DFT results

Within RS-DDH+SOC, Ag2 O7 S2 (space group P-1) is found to have a calculated maximum gap around the Fermi energy of 5.485 eV and a calculated ε(lowest unoccupied) − ε(highest occupied) of 5.485 eV.
Within PET-MAD-S 1.6 (machine-learned potential), HfZrTiN2 (space group Cm) is found to have a Hill-averaged shear modulus G_H of 119.1 GPa, a Young's modulus (Voigt–Reuss–Hill average) of 295.0 GPa, a highest zone-center phonon frequency of the computed cell of 594.9 cm^-1, a mixing energy relative to Zr2TiN2 and Hf2TiN2 in the C2/m structure of 0.664 meV/atom, a Poisson's ratio (Hill) of 0.238 and a polycrystalline P-wave velocity of 6.335 km s⁻¹.
Within DFT-HSE06, Ta4NbW intermetallic (space group P4/mmm) (remark: doubtful: it includes the strain energy of another functional's geometry) is found to have a ΔE_f of -0.04 eV/atom.
The (110) surface of Ru2Co3Al5 (space group P4/mmm) (8.2 Å film) was studied in DFT-PBEsol, where its surface formation energy equals 2.47 J m-2.